First-principles data

## orthorhombic Bi2OS2 [Ibam], Pb-on-Bi substitution (Pb_Bi), 1 out of 12
DFT-HSE06 results
remark: doubtful: it includes the strain energy of another functional's geometry
ΔE_sub: 0.9 eV

## wurtzite indium arsenide, Cu-on-In substitution (Cu_In), 1 out of 18
DFT-PBEsol results
remark: doubtful
ΔE_sub: 1.5 eV

## Ta3Nb4Fe [P4/mmm]
DFT-PBEsol results
lattice parameter a: 3.214 Å
c lattice constant: 12.91 Å

## Ti2ZrMoSe8, Sb-on-Se substitution (Sb_Se) (next to 1 Mo and 2 Ti) in a sheet, 1 out of 16
DFT-PBEsol results
ΔE_sub: 1.5 eV

## rhombohedral cadmium sulfide [R3m], (11-20) surface plane, 10.3 Å thick film
mBEEF results
theoretical band gap: 2.3 eV
lab value: bulk CdS (phase not stated): band gap 2.4 eV (bulk macrocrystals)

## SrCaO2 [I41/amd]
MACE-MPA-0 (machine-learned potential) results
compression modulus: 93 GPa

## tetragonal V3Ga2 [P4/mbm], (1 0 0) surface plane, 13.0 Å thick film
HISS results
WF: 4.4 eV

## In3GaAsSb3 [R3m], (11-20) surface, 4.5 Å film
DFT-PBEsol results
electron affinity: 3.8 eV

## hexagonal LaZnIn [P6_3mc], Mg-on-Zn substitution (Mg_Zn), 1 out of 8
DFT-r2SCAN results
ΔE_sub: 0.4 eV

## tetragonal Ca4Mg [P-42_1c], (1 1 0) surface plane, 14.9 Å thick film
DFT-HSE06 results
remark: doubtful: it includes the strain energy of another functional's geometry
surface energy σ: 0.4 J m⁻²

## trigonal BaYPt2P2 [P-3m1], (11-20) surface plane, 10.3 Å thick film
v2-sregTM results
mean density of states in a window of roughly ±0.2 eV centred on EF: 0.489 states/eV per atom

## HgTl2PbBr4 [C2/m]
MS0 results
formation energy per atom: -0.8 eV/atom

## Sc2V2O7 [C2/m], (010) surface, 4.4 Å film
HISS results
max. atomic spin moment ms: 0.821 Bohr magnetons

## Rb2MgCdF6 [P4/mmm], Cl substituting for F (next to 2 Cd), 1 in 18
SevenNet-l3i5+D3(BJ) (machine-learned potential) results
ΔE_sub: 2.4 eV

## orthorhombic Nb3WMo2 [Imma], (0 0 1) surface plane, 20.3 Å thick film
DFT-PBEsol results
mean density of states in a window of roughly ±0.2 eV centred on EF: 0.728 states/eV per atom

## orthorhombic Ca3Al2Si2 [Immm], (0 1 0) surface plane, 11.1 Å thick film
v2-sregTM results
mean density of states in a window of roughly ±0.2 eV centred on EF: 0.412 states/eV per atom

## tetragonal TiAgCuAl [P4mm], neutral Cu antisite on the Ti site (Cu_Ti), 32-atom supercell, referenced to the pure elements
DFT-r2SCAN results
remark: doubtful
ΔEf: 0.6 eV

## Mg3WN3 [Cmcm], (001) surface, 4.4 Å film
vdW-DF-cx results
theoretical minimum direct band gap: 0.363 eV

## M'-type gadolinium tantalate
r2SCAN+SOC results
max. atomic spin moment ms: 6.698 Bohr magnetons
largest single-atom μ_orb (magnitude): 0.007 Bohr magnetons

## In5Ge, thin film exposing the (010) face, ~8 Å thick, outermost In replaced by Sn
DFT-PBEsol results
remark: doubtful
mean density of states in a window of roughly ±0.2 eV centred on EF: 0.538 states/eV per atom

## orthorhombic BiAsS3 [Pnma], (0 0 1) surface plane, 6.5 Å thick film
HISS results
electron affinity: 4.5 eV

## Mg2YAg [F-43m], neutral Y-on-Mg antisite (next to 4 Mg and 4 Y), 32-atom cell
r2SCAN+SOC results
mean density of states in a window of roughly ±0.4 eV centred on EF: 0.490 states/eV per atom

## hexagonal La3RhAl3Sn2 [P-62m], (10-10) surface plane, 6.4 Å thick film
r2SCAN+SOC results
mean density of states in a window of roughly ±0.2 eV centred on EF: 0.741 states/eV per atom

## tetragonal ordered Mg0.5Cd0.25Zn0.25O [P-4m2], Ag-on-Zn substitution (Ag_Zn), 1 out of 8
DFT-PBEsol results
ΔE_sub: 3.9 eV

## rhombohedral LiOsF6 [R-3], (10-10) surface plane, 4.6 Å thick film
HISS results
electron affinity: 6.1 eV

## tetragonal calcium silicon nitride [I-42d], (1 1 0) surface plane, 7.4 Å thick film
DFT (LDA) results
electron affinity: 1.6 eV

## cubic Au12Ge [Im-3], (0 0 1) surface plane, 7.7 Å thick film
DFT-r2SCAN results
mean density of states in a window of roughly ±0.2 eV centred on EF: 0.374 states/eV per atom

## monoclinic Hf4TiVN4 [Cm]
DFT-r2SCAN results
average volume per atom: 13 A^3/atom

## hexagonal ZrPtGa [P-62c], Y-on-Zr substitution (Y_Zr), 1 out of 12
r2SCAN+SOC results
mean density of states in a window of roughly ±0.4 eV centred on EF: 0.353 states/eV per atom

## tetragonal CuAl7 [P4/mmm]
DFT-PBEsol results
mean density of states in a window of roughly ±0.4 eV centred on EF: 0.370 states/eV per atom

## rhombohedral In3Se [R-3m], (11-20) surface plane, 5.9 Å thick film
vdW-DF3-opt1 results
mean density of states in a window of roughly ±0.2 eV centred on EF: 0.277 states/eV per atom

## monoclinic ordered AlAs0.75Sb0.25 [Cm], Cd-on-Al substitution (Cd_Al) (site 3 of 6), 1 out of 24
r2SCAN+D3(BJ) results
remark: doubtful
ΔE_sub: 1.2 eV